Simulation summary

1. (101)-oriented alpha-cristobalite SiO$_{2}$ with 4.9 Q3 Si-OH surface sites per nm², band of the O-H stretch of weakly hydrogen-bonded OH bonded to Si (one mode per cell) at the reacting site after the step O-H* + Si(nPr)(OMe)3 → O-Si(OMe)3* + C3H8, in-plane cell area of 1.6 nm²: DFT-PBEsol (remark: the product may have lower forms) average length of the bonds undergoing the stretching vibration 0.981 Å
2. wurtzite GaN [P6$_{3}$mc], pair made of magnesium substituting for gallium and phosphorus substituting for nitrogen (Mg$_{Ga}$–P$_{N}$), charge 0, spin 1/2, about C3v symmetry, nucleus: P with 3 Ga at 2.23 Å and 1 Mg at 2.49 Å, part of the defect and with the most spin: r2SCAN on HSE06 geometries ∫(ρ↑ − ρ↓) dV over the atom's Voronoi cell 0.492 electrons
3. Si$_{0.5}$Ge$_{0.5}$(100)-(2×1) slab with every dimer atom bonded to a single F, etch step (*Ge)(*Si)(*SiF)GeF + F(g) → (*Ge)(*Si)GeF2 + *SiF• (F• breaking the Ge-Si dimer bond, from the Ge side), at a site where one Ge atom starts bonded to F at 1.74, Si at 2.40, Si at 2.47, Ge at 2.44 Å, 1.22 nm² cell: rev-vdW-DF2//r2SCAN+rVV10 (remark: not checked against measurements; one random arrangement of the alloy) reaction energy relative to the separated reactants -3.38 eV
4. sapphire (Al$_{2}$O$_{3}$), pair made of carbon substituting for oxygen and calcium substituting for aluminum (C$_{O}$–Ca$_{Al}$), charge -1, spin 1, about C1 symmetry, nucleus: O with 3 Al at 1.81 to 1.98 Å and 1 Ca at 2.27 Å, 2.71 Å from the atom with the most spin: hybrid DFT (HSE06) ¹⁷O principal hyperfine coupling constant (smallest in magnitude) -8.32 MHz, principal component of A(¹⁷O) with the second-largest magnitude -8.35 MHz, oxygen-17 hyperfine interaction tensor eigenvalue farthest from zero -21.1 MHz, core-polarization contribution to the ¹⁷O isotropic hyperfine coupling constant 3.07 MHz
5. a-In-Zn-O (cation ratio In:Zn = 1:3), H atom (neighbours In at 1.84 Å (which has 3 O), In at 1.87 Å (4 O); nearest O at 2.58 and 2.62 Å) at an O vacancy holding two H (charge 0; as two H on metals; the missing O was bonded to 3 In and 1 Zn; nearest metals In at 1.7 Å, Zn at 2.3 Å, In at 2.4 Å, In at 2.7 Å and In at 3.6 Å): HSE06 on r2SCAN geometries (remark: such values missed their lab check, which had only other elements; a learned potential made the glass) C_Q (e²qQ/h) of ²H 0.070 MHz, asymmetry parameter η of the electric field gradient tensor 0.28
6. the reaction MoCl4* + H* → MoCl3* + HCl* on Mo(321) precovered with 10.8 H per nm², 1.11 nm² cell: rev-vdW-DF2 (remark: this method missed its lab check on clean surfaces' barriers; the layer rearranges into a higher form than its reference, and a lower one may exist; only an estimate, as no saddle converged; the clean surface's value is doubtful) ΔE$_{TS}$ relative to the clean surface (gas-phase reference for both) 0.72 eV
7. individual W adatom on Ir(111) at +1.5% (tensile) in-plane biaxial strain: r2SCAN+rVV10 minimum adatom–Ir distance in the ground-state adsorption geometry 2.34 Å, vertical distance above the outermost atom of the clean surface, at the minimum-energy site 1.66 Å, Bader charge at the preferred adsorption site 0.88 e, absolute Hirshfeld spin moment of the adatom at its most stable site 0.00 μ_B, E$_{hcp}$ − E$_{fcc}$ -0.214 eV
8. fluorinated monoclinic HfO$_{2}$($\bar{1}$11) surface (18.3 F/nm²), C atom (bonded to 2 H, C and S) of intact adsorbed BuSH, adsorbate coverage of 0.76 per nm²: r2SCAN ΔSCF on r2SCAN+rVV10 geometries (remark: its lab check passed, but had no case like this; the surface is metastable, as it has a lower form; a bond of the surface opens) E$_{B}$(C 1s) (adsorbate-free surface E$_{vac}$ = 0, calibrated to one experimental line) 291.26 eV
9. a-In-Ga-O (cation ratio In:Ga = 1:1), H atom (neighbours Ga at 1.64 Å (which has 3 O), In at 1.91 Å (4 O); nearest O at 2.29 and 2.40 Å) at an O vacancy holding one H (charge -1; as H on metal; the missing O was bonded to 1 In and 3 Ga; nearest metals In at 1.5 Å, Ga at 1.7 Å, Ga at 2.1 Å, Ga at 2.7 Å and Ga at 3.0 Å): LAK on r2SCAN geometries (remark: such values missed their lab check, which had only other elements; a learned potential made the glass; metals trap two of the electrons, and in HSE06 such forms are almost never as stable as charge +1; includes a lasting rearrangement of the glass) C_Q (e²qQ/h) of ²H 0.076 MHz, asymmetry parameter η of the electric field gradient tensor 0.39
10. cubic diamond (C), pair made of substitutional aluminum and substitutional tin (Al$_{C}$–Sn$_{C}$), charge +1, atom: C with 3 C at 1.50 to 1.61 Å, 1 Al at 1.80 Å and 1 Sn at 2.37 Å, 1.8 Å from the defect: PBEsol ΔSCF on r2SCAN geometries (remark: such values missed their lab check; one k-point can split like atoms by about 0.3 eV) binding-energy shift of the C 1s photoemission peak from its position in the defect-free material -0.31 eV
11. bare Pt(111), O atom (bonded to 3 Pt of the surface) of the adsorbed product of the step OH* → O* + H* (earlier: OH is adsorbed alone), coverage 0.94 per nm²: PBEsol ΔSCF on r2SCAN+rVV10 geometries (remark: not checked against measurements; the program warned about the relaxation's electronic state; the product may have lower forms) XPS chemical shift of O 1s vs. O bonded to 2 H in H$_{2}$O(g) (adsorbate-free surface work function added) -3.79 eV
12. dissociation of adsorbed Al(C$_{2}$H$_{5}$)Cl into adsorbed AlCl and C$_{2}$H$_{5}$ on the Al-terminated NiAl(100) surface: harmonic transition-state theory on r2SCAN+rVV10//rev-vdW-DF2 (remark: the same calculation in rev-vdW-DF2 missed its lab check on barriers) log10 of the forward rate constant in s⁻¹ at 200 °C 8.2, log10 of the forward rate constant in s⁻¹ at 300 °C 8.9, log10 of the forward rate constant in s⁻¹ at 400 °C 9.4, log10 k$_{b}$ (s⁻¹ per site, unit coverages) at 300 °C 4.0
13. a-In–Ga–Zn–O with cation ratio In:Ga:Zn = 5:1:6, In atom (neighbours O at 2.13, 2.13, 2.14, 2.15 and 2.22 Å; nearest metal Ga at 3.10 Å; 2.49 Å from the defect) at an O vacancy with one H 4.0 Å away (charge 0; as H on metal; the missing O was bonded to 4 Zn; the metals nearest to the vacant site are Zn at 1.7 Å, Zn at 1.9 Å, Zn at 2.0 Å, In at 2.5 Å and Zn at 3.2 Å): DFT (r2SCAN) (remark: a learned potential made the glass; it may ionize in a larger cell; this form is never the stable one in HSE06) s-orbital spin population in the atom's PAW sphere 0.005 electrons, spin-up minus spin-down p occupancy of the atom's PAW sphere 0.003 electrons, d spin density integrated over the atom's PAW sphere 0.001 electrons
14. Rh(111) (clean surface), Cl atom (bonded to 3 Rh of the surface; one of 2 alike) of the adsorbed product of the step WCl4* → WCl3* + Cl* (earlier: WCl5 dissociates at its bond to Cl), adsorbate coverage of 1.01 per nm²: PBEsol ΔSCF on r2SCAN+rVV10 geometries (remark: not checked against measurements; the product may have lower forms) Cl 2p3/2 binding energy shift relative to Cl bonded to H in gas-phase HCl (work function of the adsorbate-free surface added) -3.43 eV
15. cubic Y$_{2}$O$_{3}$, pair made of calcium substituting for yttrium and a missing yttrium atom (Ca$_{Y}$–V$_{Y}$), ground-state configuration along the migration path: hybrid DFT (HSE06) (remark: the pair may not be bound; a rival form or path lies close; not checked against measurements) lowest eigenvalue of the elastic dipole tensor in charge state -4, with the Fermi level at the VBM (positive for lattice expansion) 14.9 eV, intermediate principal double-force moment of the defect (elastic dipole, positive = expansive), charge -4, Fermi level at the top of the valence band 15.2 eV, most positive principal value of the elastic dipole tensor for charge state -4, Fermi level pinned at the VBM (positive for an expansive defect) 25.6 eV
16. gaseous AlCl2(SH), name: dichloro(sulfanyl)aluminium: binary-encounter-Bethe (BEB) theory on G0W0 levels//ωB97X-D3(BJ) (remark: not checked against measurements) Maxwellian electron-impact ionization rate coefficient at T$_{e}$ = 2 eV 2.6e-16 m³/s, Maxwellian electron-impact ionization rate coefficient at T$_{e}$ = 3 eV 2.5e-15 m³/s, Maxwellian electron-impact ionization rate coefficient at T$_{e}$ = 5 eV 1.8e-14 m³/s, Maxwellian electron-impact ionization rate coefficient at T$_{e}$ = 10 eV 9.7e-14 m³/s